DFT results

| Crystal | Symmetry | Method | Remark | Formation energy referenced to the Cm phases of PbSn2ZnS4 and PbSn2ZnSe4 [meV per atom] |
|---|---|---|---|---|
| ordered PbSn2ZnSe0.5S3.5 | P1, no. 1 | r²SCAN | doubtful: it includes the strain energy of another functional's geometry | -0.289 |
| PbSn2ZnSe3S | P1, no. 1 | PET-OMat-S (machine-learned potential) | - | 6.720 |